First-principles data

Compound; Space group; Case; Method; Remark; Result
GaN; P6_3mc, hexagonal; Be_i at the ⟨c⟩ screw threading dislocation core, screw dislocation, b = [0001], line parallel to b, lowest-energy core configuration found, 1 defect per 10.4 Å of dislocation length; HSE06 on r2SCAN geometries; the same calculation in r2SCAN missed its lab check in Si; "binding energy to the dislocation (positive = attractive) for a mid-gap Fermi level, charge state 0 at the core and +2 in the bulk 2.67 eV; E_b to the dislocation (q = +2, E_b > 0 attractive) 2.44 eV"
sinoite (Si2N2O); -; C atom occupying a N lattice site adjacent to a P atom occupying a Si lattice site, charge +1, spin 1/2, about C1 symmetry, nucleus: P with 1 O at 1.56 Å, 2 N at 1.63 to 1.65 Å and 1 C at 1.73 Å, part of the defect, 1.73 Å from the atom with the most spin; r2SCAN on HSE06 geometries; -; Voronoi spin population of the atom 0.014 electrons
Ru; P6_3/mmc, hexagonal; randomly distributed substitutional Sn on Ru sites, defect-to-lattice-site ratio 3.1:100; LDA on PBEsol geometries; -; DOS at E_F 0.80 states/(eV atom)
ferroelectric orthorhombic (Pca2_1) Hf0.5Zr0.5O2(111) sandwiched between short-circuited Pt(111) electrodes; -; 6 cation planes thick, ordered alloy, fcc Pt strained to fit the film, abrupt single-domain model, polarization counted from cubic fluorite, with 1/2 O added and 1/2 H added for each outermost cation at its top interface, polarized toward the top interface; PBEsol on r2SCAN+rVV10 geometries; "the same calculation in HSE06 missed its lab check; an electrode reconstructed"; "electron SBH at the interface on the tail side of the polarization vector 2.20 eV; n-type SBH (polarization into the interface) 2.45 eV; p-type SBH (polarization away from the interface) 1.81 eV; hole injection barrier at the electrode to which the polarization points 1.57 eV"
C diffusion along the coincidence interface of Mo(001) with TiN(001); -; near-coincidence 8:9 cell, rotated through 45°, TiN layer under -0.7% and -0.7% in-plane strain; r2SCAN meta-GGA; "this method missed its lab check; an idealized interface"; "migration activation energy E_m of the C interstitial along [010] 2.27 eV; migration activation energy E_m of the C interstitial along [-100] 2.27 eV"
TiTaN2; I4_1/amd, tetragonal; Cr atom occupying a Ti lattice site, alloy with ordered site occupancies; PBEsol on r2SCAN geometries; not checked against measurements; dissolution energy of Cr with elemental bulk Cr and Ti as reference states 3.10 eV
cleavage of the Si–O bond by H3PO4 in water for the Si(OH)3-OSiH3 cluster model of SiO2; -; extra explicit waters: 2, etchant: 1 M, mechanism: associative; r2SCAN-D4/SMD//B3LYP-D4; "this method missed its lab check; a structure keeps a stray imaginary mode"; "free energy of the Si–O bond-forming transition state TS1 relative to the isolated reactants at 25 °C 38.9 kJ mol⁻¹; Gibbs free energy of the second intermediate (adduct) relative to the separated reactants at 25 °C 55.8 kJ mol⁻¹"
surface reaction N2O_ads → NO_ads + N_ads on single-crystal Pt(111); -; -; harmonic transition-state theory on RPBE//rev-vdW-DF2; an earlier saddle may be higher; "log10 of the reverse rate coefficient in s⁻¹ per surface site at 300 °C, for unit coverages of the reacting species 3.9; common logarithm of the reaction probability per molecule striking the surface from the gas at 300 °C -11.2"
hydroxyl-terminated monoclinic HfO2(-111) (2.3 terminal + 2.3 bridging OH per nm²); -; ordered monolayer of the silanetriol C8H20O3Si (O-H* + R-Si(OH)3 → O-Si(OH)2R* + H2O, R = octyl), coverage 4.58 molecules nm⁻², 2 per surface cell; BEEF-vdW on rev-vdW-DF2 geometries; "not checked against measurements; the silanes aren't cross-linked"; monolayer formation energy per molecule from the uncoated substrate and the vapor (negative values favorable) -1.03 eV
θ-Al2O3; -; Hf atom occupying an Al lattice site adjacent to a Hf atom occupying an Al lattice site, charge +1, spin 1/2, on the Al site with 6 O at a mean 1.93 Å and the Al site with 6 O at a mean 1.93 Å, about Cs symmetry, nucleus: O with 1 Al at 1.74 Å and 2 Hf at 2.07 Å, 2.07 Å from the atom with the most spin; DD-PBE0 on HSE06 geometries; -; "¹⁷O isotropic hyperfine coupling constant 2.56 MHz; A_dip(¹⁷O) (A∥ = A_iso + 2A_dip) -8.21 MHz; oxygen-17 quadrupole coupling constant (QCC) -1.49 MHz; Voronoi spin population of the atom 0.084 electrons"
B GB diffusion in fcc Ir (along the Σ7 (321)[-111] symmetric tilt GB); -; -; r2SCAN meta-GGA; this method missed its lab check; "migration activation energy E_m of the B interstitial along [-111] 0.92 eV; migration activation energy E_m of the B interstitial along [1-45] 1.80 eV"
ZrN; Fm-3m, cubic; In diffusion via vacancies, on the N sublattice, in a pair with one N vacancy; optB86b-vdW on r2SCAN geometries; not checked against measurements; impurity–vacancy binding energy (positive if attractive) 0.18 eV
O-vacancy defect near the HfO2(100) (orthorhombic)/Al2O3 (amorphous) interface; -; interface 1 + 0.8 Å into o-HfO2, 1 aluminum + 2 hafnium neighbours; HSE06 hybrid DFT; one site in one model; "total spin magnetic moment (q = +1) 1 μB; shortest Al–Hf separation across the vacancy, charge state +1 3.09 Å; Hirshfeld spin population of the most spin-polarized atom, Hf, charge state +1 0.25 μB"
O-enriched TiN(001)/monoclinic HfO2(010)/TiN(001) heterostructure (O excess of 7.5 nm⁻²); -; "Hf atom (bonded to 6 O at 2.06 to 2.19 Å; 2.5 Å from the defect's centre; 3.0 Å into the monoclinic HfO2(010) from the electrode's outer plane) at C on O's site (1.0 Å outside the electrode's outer plane) in a stack"; PBEsol ΔSCF on r2SCAN geometries; "atoms' shifts narrowly missed their lab check; one small model of the interface; includes a wider rearrangement of the stack; atoms move off their sites; the frozen core made Hf's shifts 21% too large in test molecules"; "Hf 4f BE shift vs. the same atom without the defect 0.07 eV; Hf 4f initial-state shift referenced to the same atom without the defect 0.39 eV; core-hole screening contribution to the Hf 4f shift with respect to the same atom in the absence of the defect -0.32 eV"
F at the Σ7 (321)[-111] symmetric tilt grain boundary in fcc Cu; -; one solute atom per 0.96 nm²; r2SCAN meta-GGA; only its sign was checked against measurements; "change in Griffith work of interfacial separation per solute atom (Rice-Wang, negative if embrittling), solute kept at the site where cleavage finds it -1.62 eV; ΔW_sep (solute at its as-cleaved surface site) -0.27 J/m2"
gas-phase ion-pair formation e⁻ + PMe2(SiMe3) → PMe(SiMe3)⁺ (rearranged) + CH3⁻ + e⁻; -; -; ωB97M-V//ωB97X-D3(BJ); not checked against measurements; reaction threshold energy from thermochemistry at 0 K 9.91 eV